Calculated properties

Al3InAsSb3 (P1, #1) was studied in MS-PBEl, where its computed maximum gap around the Fermi energy equals 0.669 eV and its computed E_gap (HOMO-LUMO) equals 0.669 eV. Within HISS+SOC, Zr2NaAsTe2(11-20) surface (R-3m, #166) (film thickness 4.0 Å) (remark: doubtful: this k-mesh is coarse for a metal) is found to have an electron affinity of 4.0 eV. AlPt2ScCa(100) surface (I-4m2, #119) (film thickness 12.5 Å) was studied in HSEsol, where its density of states within about 0.2 eV of the Fermi energy equals 0.443 states/eV per atom. A neutral Hf vacancy (next to 4 Se and 2 Te) in a sheet of HfSeTe (27-atom cell) was studied in HSE06, where its computed maximum gap around the Fermi energy equals 1.247 eV and its computed E_gap (HOMO-LUMO) equals 1.247 eV. A sheet of SnWS4 (Pmmn, #59) (2-layer-thick film) was studied in LDA, where its density of states within about 0.2 eV of the Fermi energy equals 0.321 states/eV per atom. A sheet of CaMgP2Se6 (R3) (3 layers) was studied in HSE06+D3, where its ionization potential (IP) equals 6.9 eV. Within PET-MAD-S 1.6 (machine-learned potential), RhNaRb2Br6 (P-3m1, #164) is found to have an average volume per atom of 33 Å³ per atom. A (001) film of ZrO2 (≈8-Å-thick layer) was studied in LDA, where its ionization potential (IP) equals 7.5 eV. Within PET-OMat-S (machine-learned potential), a neutral In vacancy (site 2 of 3) in In5AlP6 (C2) (36-atom cell, from the pure elements) is found to have a formation energy E_f of 4.2 eV. Pd2Ge2SeS (P21, #4) was studied in PET-OMat-S (machine-learned potential), where its bulk modulus K equals 100 GPa. Within mBJ, Sb substituting for Ge in Mg3ZnGe2O8 (R-3m) (1 in 4) is found to have a cell spin magnetic moment of 1 μB and a largest on-site spin moment of 0.218 μB. Within PBEsol, neutral antisite Sr on the Zn sublattice (4-fold site) in Ga4Zn3Sr2Ge (P-4m2, #115) (30-site supercell) is found to have a density of states within about 0.4 eV of the Fermi energy of 0.312 states/eV per atom. Within PET-OMat-S (machine-learned potential), the (110) surface of SiN2 (Pa-3) (4.7 Å film) is found to have an E_surf of 4.2 J m⁻². A neutral Cu vacancy (next to 6 Co, 2 Cu and 4 Ni) in Cu2Ni3Co5 (Pm, #6) (40-site supercell) was studied in PBEsol (remark: doubtful: it relaxed to a cell whose proportions differ from the given one's by over 8%), where its density of states within about 0.4 eV of the Fermi energy equals 1.107 states/eV per atom, its electron spin polarization in an energy window around EF equals -66.79 %, its cell spin magnetic moment equals 40.68 μB and its largest on-site spin moment equals 1.753 μB. Within HSE06, a substitutional As impurity at the C site in CN (Pnnm, #58) (1 out of 16) (remark: doubtful: it includes the strain energy of another functional's geometry) is found to have a substitution energy of 7.6 eV. Pb substituting for Sn in Rh7Sn (Fm-3m) (1 in 4) was studied in HSE06, where its density of states within about 0.4 eV of the Fermi energy equals 0.739 states/eV per atom. Within PBEsol+D3(BJ)-ATM, U2N2Te(101) surface (I4/mmm, #139) (film thickness 3.7 Å) is found to have an E_surf of 1.7 J m⁻². Within HSE06, the (110) surface of La2RhSn4 (Amm2) (8.1 Å film) is found to have a computed band-gap energy of 0.0 eV. Within PBEsol, Ni2CaP4(010) surface (Fddd, #70) (film thickness 11.5 Å) is found to have a density of states within about 0.2 eV of the Fermi energy of 0.420 states/eV per atom. Within DD-r2SCANH, Hg substituting for In (site 2 of 2) in TlInBr3 (R3) (1 in 6) (remark: doubtful) is found to have a cell spin magnetic moment of 0.500 μB and a largest on-site spin moment of 0.174 μB. Au2TlRbI4(010) surface (I222, #23) (film thickness 4.3 Å) was studied in SCAN+rVV10 (remark: doubtful: it includes the strain energy of another functional's geometry), where its E_surf equals 0.2 J m⁻². Within HSE12s, HfZr2S2Te3Se (Cm) (remark: doubtful: it includes the strain energy of another functional's geometry) is found to have an excess enthalpy over a mechanical mixture of Cm HfZr2S2Se4 and Cm HfZr2S2Te4 of 2.908 meV per atom. Within SCAN+rVV10, Ga2Mg3Ba (P-1, #2) is found to have a density of states within about 0.4 eV of the Fermi energy of 0.460 states/eV per atom. Within rev-vdW-DF2, VNbO5 (P21/m, #11) is found to have an excess enthalpy over a mechanical mixture of P21/m V2O5 and P21/m Nb2O5 of 33.01 meV per atom. Within r2SCAN+SOC, InRh2Ba(11-20) surface (R-3m, #166) (film thickness 11.5 Å) is found to have a work function of 3.3 eV. Within PBEsol+D3, SrO4Cl2 (Ccce) is found to have a computed minimum direct energy gap of 1.949 eV. AlHf4C2Se(11-20) surface (P-6m2, #187) (film thickness 8.3 Å) was studied in vdW-DF3-opt1, where its density of states within about 0.2 eV of the Fermi energy equals 0.553 states/eV per atom. Ga substituting for Ge in LaGe (Pnma) (6.25% Ga) was studied in r2SCAN, where its density of states within about 0.4 eV of the Fermi energy equals 0.743 states/eV per atom. Within PET-OMat-S (machine-learned potential), Ni4LaSi2 (I4/mcm, #140) is found to have a shear modulus (VRH average) of 28.05 GPa, a Hill-averaged Young's modulus of 79.00 GPa, a single-crystal elastic constant C11 of 242.3 GPa, a single-crystal elastic constant C12 of 110.1 GPa, a single-crystal elastic constant C13 of 72.85 GPa and a single-crystal elastic constant C33 of 296.9 GPa. Neutral antisite Zn on the Cd sublattice (site 1 of 3) in ZnHgCd3S5 (P1, #1) (vs. pure elements, 30 atoms/cell) was studied in PBEsol, where its formation energy E_f equals -0.3 eV. Al2W (Fmmm, #69) was studied in r2SCAN+SOC, where its average volume per atom equals 15 Å³ per atom. The (010) surface of Si (C2/m) (7.7 Å film, hydrogen-capped) was studied in r2SCAN, where its excess energy per unit surface area vs. the bulk and free H2 molecules equals 0.138 J m⁻².